Calculated properties

HSE06 hybrid DFT predicts that a N_O-In_Hf pair in baddeleyite-type hafnium oxide (charge -1, spin 1/2, on the O site with 3 Hf at a mean 2.08 Å, about C1 symmetry, nucleus: N with 2 Hf at 2.10 to 2.16 Å and 1 In at 2.11 Å, part of the defect and with the most spin) (remark: this charge is never the stable one) has a Np↑ − Np↓ in the atom's PAW sphere of 0.534 electrons.